DFT results

## slab model of the tetragonal HfO₂ (101) surface (P42/nmc, free-standing, 6 cation layers), indexed on a 3.6 × 3.6 × 5.2 Å cell, 1×2 cell, bare, doped with 2 Al for Hf and 1 O vacancy per 89 Å² cell, dopants in the second cation layer
r2SCAN+rVV10 results
remark: not checked against measurements; the doped film is only metastable
solution energy relative to corundum and monoclinic HfO₂: 0.340 eV per Al
E_vac offset change vs. undoped film (dopant-side face − far face): -0.80 eV